AM05 predicts that C₂K₂Pd [P3̄m1] has a m_e* of 0.37 m0.
DFT (PBEsol) gives BaMg2P2 [P-3m1] a m_e* of 0.38 m0.